Calculated properties

At the optB86b-vdW level, a stack of α-In2Se3-type In2S3 (fourfold side down), α-In2Se3-type In2S3 (fourfold side up) and α-In2Se3-type In2S3 (fourfold side down) (bottom to top) in AbBcA BaCcB CaAbC stacking (sites lettered from the bottom, anions in capitals) (remark: not checked against measurements) shows a mean electrostatic potential at layer 2's atoms minus layer 1's (from the bottom) of 16.3 mV and a mean electrostatic potential at layer 3's atoms minus layer 2's (from the bottom) of -2.9 mV.
At the HSE06 on r2SCAN+rVV10 geometries level, a 3-layer stack of InSe in AbbA BccB AbbA stacking (sites lettered from the bottom, anions in capitals) (remark: not checked against measurements) shows a mean electrostatic potential at layer 2's atoms minus layer 1's (from the bottom) of 12.3 mV and a mean electrostatic potential at layer 3's atoms minus layer 2's (from the bottom) of -12.3 mV.